Simulation summary

trigonal La$_2$YO$_3$ (P$\bar{3}$m1), (10$\bar{1}$2) slab | r²SCAN (remark: on (10−12), with the saddle 0.10 eV below the gas) | barrier to splitting gaseous NH3 in r2SCAN: 0.00 eV